DFT results

formula  case  theory  total spin population on the atoms of the first reactant
pre-reactive complex for the protonolysis reaction PtF₅I + HI → PtF₄I₂ + HF in the gas phase  triplet  ωB97X-D3(BJ)  1.27
transition state of the gas-phase ligand exchange Ni(acac)2 + Al(CH3)3 → Ni(acac)(CH3) + Al(acac)(CH3)2  triplet path, step 2 of 2; acac: acetylacetonate  ωB97X-D3(BJ)  1.84
entrance-channel complex of the gas-phase Nb(CH₃O)₅ + NH₂ → Nb(CH₃O)₄(HCHO) + NH₃ abstraction  doublet  ωB97X-D3(BJ)  0.23
RuClF₄···TiCl₃F product complex formed by gas-phase ligand exchange between RuF₅ and TiCl₄  quartet  ωB97X-D3(BJ)  2.71
product complex of the gas-phase oxygen transfer IrCl3 + N2O → IrOCl3 + N2  triplet  ωB97X-D3(BJ)  1.49